Crystal & Space group & Functional & Result \\
\hline
tetragonal Pu₄Cl₅F₄ & I4/m & r2SCAN+U & ⟨q_Bader⟩(Pu) 1.79 e; ⟨q_Bader⟩(Cl) -0.78 e; ⟨q_Bader⟩(F) -0.82 e \\
orthorhombic Cu₂Pd₃La₃ & Cmcm & r2SCAN & ⟨q_Bader⟩(La) 1.45 e; ⟨q_Bader⟩(Pd) -1.14 e; ⟨q_Bader⟩(Cu) -0.46 e \\
La3AgAl3Si2 & P-62m & r2SCAN & ⟨q_Bader⟩(La) 1.33 e; ⟨q_Bader⟩(Ag) -1.47 e; ⟨q_Bader⟩(Al) 0.31 e; ⟨q_Bader⟩(Si) -1.73 e \\
trigonal Au₃AgY₂ & P-3m1 & r2SCAN & ⟨q_Bader⟩(Y) 1.80 e; ⟨q_Bader⟩(Ag) -0.12 e; ⟨q_Bader⟩(Au) -1.16 e \\
orthorhombic Ni₆Zr₃P₅ & Pmmn & r2SCAN & ⟨q_Bader⟩(Zr) 1.73 e; ⟨q_Bader⟩(Ni) -0.11 e; ⟨q_Bader⟩(P) -0.91 e \\
tetragonal TiCu₂Tl₂S₄ & P4₂/mcm & r2SCAN & ⟨q_Bader⟩(Tl) 0.65 e; ⟨q_Bader⟩(Cu) 0.48 e; ⟨q_Bader⟩(Ti) 1.69 e; ⟨q_Bader⟩(S) -0.99 e \\
CoFe2Se4 & C2/m & r2SCAN & ⟨q_Bader⟩(Co) 0.61 e; ⟨q_Bader⟩(Fe) 0.86 e; ⟨q_Bader⟩(Se) -0.58 e \\
Pr2Pt3Si5 & Ibam & r2SCAN & ⟨q_Bader⟩(Pr) 1.60 e; ⟨q_Bader⟩(Pt) -1.70 e; ⟨q_Bader⟩(Si) 0.38 e \\
hexagonal Bi₂AlY₆ & P-62m & r2SCAN+rVV10 & ⟨q_Bader⟩(Y) 1.18 e; ⟨q_Bader⟩(Al) -2.74 e; ⟨q_Bader⟩(Bi) -2.16 e \\
rhombohedral Ga₆In₁₂Ge & R-3 & r2SCAN & ⟨q_Bader⟩(In) 0.08 e; ⟨q_Bader⟩(Ga) -0.10 e; ⟨q_Bader⟩(Ge) -0.35 e \\
monoclinic MnRb₂P₄O₁₂ & P2₁/c & r2SCAN+U & ⟨q_Bader⟩(Rb) 0.91 e; ⟨q_Bader⟩(Mn) 1.64 e; ⟨q_Bader⟩(P) 3.87 e; ⟨q_Bader⟩(O) -1.58 e \\
orthorhombic Ga₅AuSr₂ & Cmcm & r2SCAN & ⟨q_Bader⟩(Sr) 1.37 e; ⟨q_Bader⟩(Au) -1.24 e; ⟨q_Bader⟩(Ga) -0.30 e \\
orthorhombic AlIr₃Sc₂ & Cmmm & r2SCAN & ⟨q_Bader⟩(Sc) 1.63 e; ⟨q_Bader⟩(Ir) -1.78 e; ⟨q_Bader⟩(Al) 2.10 e \\
orthorhombic RhNb₂Ti₅ & Fmm2 & r2SCAN & ⟨q_Bader⟩(Ti) 0.80 e; ⟨q_Bader⟩(Nb) -0.92 e; ⟨q_Bader⟩(Rh) -2.18 e \\
orthorhombic MoTi₂Si₆ & C222 & r2SCAN & ⟨q_Bader⟩(Ti) 1.26 e; ⟨q_Bader⟩(Mo) 0.23 e; ⟨q_Bader⟩(Si) -0.46 e \\
antifluorite Ir₂P & - & r2SCAN & ⟨q_Bader⟩(Ir) -0.17 e; ⟨q_Bader⟩(P) 0.33 e \\
BaBiBO4 & P21/m & r2SCAN & ⟨q_Bader⟩(Ba) 1.61 e; ⟨q_Bader⟩(Bi) 1.86 e; ⟨q_Bader⟩(B) 2.41 e; ⟨q_Bader⟩(O) -1.47 e \\
chalcopyrite MgSiN₂ & I-42d & r2SCAN & ⟨q_Bader⟩(Mg) 1.70 e; ⟨q_Bader⟩(Si) 3.16 e; ⟨q_Bader⟩(N) -2.43 e \\
tetragonal Ir₂Ba₂GeSi & P4mm & r2SCAN+rVV10 & ⟨q_Bader⟩(Ba) 1.00 e; ⟨q_Bader⟩(Ir) -1.18 e; ⟨q_Bader⟩(Ge) -0.21 e; ⟨q_Bader⟩(Si) 0.59 e \\
tetragonal Zn₈Pd₄Ba & I4/mmm & r2SCAN & ⟨q_Bader⟩(Ba) 1.20 e; ⟨q_Bader⟩(Pd) -0.64 e; ⟨q_Bader⟩(Zn) 0.17 e \\
rhombohedral NpY₃Rb₃Te₈ & R-3m & r2SCAN+rVV10 & ⟨q_Bader⟩(Rb) 0.79 e; ⟨q_Bader⟩(Y) 1.88 e; ⟨q_Bader⟩(Np) 1.74 e; ⟨q_Bader⟩(Te) -1.22 e \\
triclinic Mn₂MgCuBa₂F₁₄ & P-1 & r2SCAN+U & ⟨q_Bader⟩(Ba) 1.76 e; ⟨q_Bader⟩(Cu) 1.43 e; ⟨q_Bader⟩(Mg) 1.82 e; ⟨q_Bader⟩(Mn) 2.04 e; ⟨q_Bader⟩(F) -0.78 e \\
triclinic Ag₂RbAsCl₈ & P-1 & r2SCAN+rVV10 & ⟨q_Bader⟩(Rb) 0.88 e; ⟨q_Bader⟩(Ag) 0.76 e; ⟨q_Bader⟩(As) 1.45 e; ⟨q_Bader⟩(Cl) -0.48 e \\
Ti2Mn4Zn3C3 & C2/c & r2SCAN & ⟨q_Bader⟩(Ti) 1.58 e; ⟨q_Bader⟩(Mn) 0.75 e; ⟨q_Bader⟩(Zn) -0.44 e; ⟨q_Bader⟩(C) -1.62 e \\
orthorhombic Zr₂ScN₃ & Immm & r2SCAN & ⟨q_Bader⟩(Sc) 1.78 e; ⟨q_Bader⟩(Zr) 2.04 e; ⟨q_Bader⟩(N) -1.95 e \\
Rb3B6O10Cl & R3m & r2SCAN & ⟨q_Bader⟩(Rb) 0.87 e; ⟨q_Bader⟩(B) 2.43 e; ⟨q_Bader⟩(O) -1.64 e; ⟨q_Bader⟩(Cl) -0.85 e \\
monoclinic Ba₆Sb₂PBr₃ & C2/m & r2SCAN+rVV10 & ⟨q_Bader⟩(Ba) 1.36 e; ⟨q_Bader⟩(Sb) -1.83 e; ⟨q_Bader⟩(P) -1.91 e; ⟨q_Bader⟩(Br) -0.86 e \\
TaMn2Pt8 & C2/m & r2SCAN & ⟨q_Bader⟩(Ta) 1.87 e; ⟨q_Bader⟩(Mn) 1.03 e; ⟨q_Bader⟩(Pt) -0.49 e \\
orthorhombic Ca₅Te₄Se & Immm & r2SCAN+rVV10 & ⟨q_Bader⟩(Ca) 1.48 e; ⟨q_Bader⟩(Te) -1.47 e; ⟨q_Bader⟩(Se) -1.53 e \\
tetragonal In₃Au₄Ba₂Sb & P-4m2 & r2SCAN & ⟨q_Bader⟩(Ba) 1.34 e; ⟨q_Bader⟩(Au) -0.96 e; ⟨q_Bader⟩(In) 0.41 e; ⟨q_Bader⟩(Sb) -0.08 e \\
monoclinic MgSb₂Te₄ & C2/m & r2SCAN+rVV10 & ⟨q_Bader⟩(Mg) 1.61 e; ⟨q_Bader⟩(Sb) 0.67 e; ⟨q_Bader⟩(Te) -0.74 e \\
trigonal Rh₂La₃ & P-3m1 & r2SCAN & ⟨q_Bader⟩(La) 1.10 e; ⟨q_Bader⟩(Rh) -1.65 e \\